Calculated properties

Q: What does SCAN give for Cs₂O₄S (Pnma)?
A: The theoretical direct band gap is 6.06 eV.

Task: estimate the DFT (PBEsol) result for strontianite (CO₃Sr).
Answer: elastic stiffness c33 107 GPa, elastic stiffness c44 37.5 GPa and elastic stiffness c66 26.1 GPa

Task: estimate the r2SCAN+D4 result for Au₂V (Cmcm) (remark: in its own antiferromagnetic order).
Answer: magnetization M 0.00 Bohr magnetons per atom

Task: estimate the SCAN result for InVO4 (Cmcm).
Answer: elastic stiffness c33 155 GPa, elastic stiffness c44 48.7 GPa and elastic stiffness c66 36.7 GPa